Simulation summary

With TASK, we obtain for BaO (P63/mmc) (at 6 GPa) a calculated bandgap of 3.6 eV. When BaO (Fm-3m) at ambient pressure is measured, the band gap is 4.2 eV (single crystal). Calculations on B1 magnesium selenide (at 6 GPa) with WC yield a calculated bandgap of 1.9 eV. Measurements on MgSe (zinc blende, F-43m) at ambient pressure find a band gap of 4.05 eV (300 K).